Simulation summary

rev-vdW-DF2 predicts that GeSiC$_{3}$ [R3m] has a formation energy of 0.6 eV per atom.
LDA gives Ti5Cd3 [Cmmm] a V/N of 17 A^3/atom.